Computed values

With r2SCAN + SOC + Boltzmann transport with a constant mean free path, we obtain for orthorhombic YAuAl (Pnma) (r2SCAN-relaxed structure, b < a < c) (remark: not checked against measurements) a transverse orbital magnetoresistance ratio averaged over three axes for field times mean free path of 100 T nm of 2.8 %, a transverse orbital magnetoresistance ratio averaged over three axes for field times mean free path of 1000 T nm of 76 %, a longitudinal orbital MR ratio [ρ(B) − ρ(0)]/ρ(0) at Bℓ = 100 T nm, three-axis mean of 0.87 % and a longitudinal orbital MR ratio [ρ(B) − ρ(0)]/ρ(0) at Bℓ = 1000 T nm, three-axis mean of 16 %.